First-principles data

* H-covered (0001) surface of InN, reaction N2H4(g) + H* → N2H3* + H2(g) (exchange with a surface group; the molecule's H atom bonds to the surface group's H atom, and the rest of the molecule stays on the surface) at a surface In atom, three out of four top-layer atoms carry H, 1.30 nm² simulation cell: transition-state theory on rev-vdW-DF2//r²SCAN+rVV10 (remark: not checked against measurements; other bonds change too) log k (base 10, s⁻¹) referenced to the adsorbed state, T = 400 °C 7.9, log k (base 10, s⁻¹) referenced to the adsorbed state, T = 550 °C 8.9, log k (base 10, s⁻¹) referenced to the adsorbed state, T = 700 °C 9.6
* Ru(acac)3* → Ru(CH3C(O)CHC(CH2)O)(acac)2* + H* on NH-modified Ru(10-15) (NH coverage 5.9 nm⁻²), 1.69 nm² cell, acac: acetylacetonate: harmonic transition-state theory on RPBE//rev-vdW-DF2 (remark: the layer rearranges into a higher form than its reference, and a lower one may exist; the search may have missed a lower arrangement of the layer; may be too fast, as any rise to the separated fragments isn't counted; the reactant is unbound in this method, so this means little) decadic logarithm of the forward rate coefficient in s⁻¹ at 200 °C 5.3, decadic logarithm of the forward rate coefficient in s⁻¹ at 300 °C 6.5, decadic logarithm of the forward rate coefficient in s⁻¹ at 400 °C 7.4